{"compound": "clean amorphous InGaZnO₄ surface", "system": "surface Zn atom (bonded to 3 O; 1.2 Å below the adsorbate-free surface's top heavy atom) beside intact adsorbed SiMe3(NHSiMe3), adsorbed at an areal density of 0.86/nm²", "method": "PBEsol ΔSCF on r2SCAN+rVV10 geometries", "remark": "its lab check passed, but had no case like this; one small patch, and a learned potential made the glass; its calibration, in a metal, may not carry over; a bond of the surface opens", "core-level Zn 2p3/2 binding energy (from the vacuum level of the adsorbate-free surface, calibrated to one measured line) [eV]": 1027.31}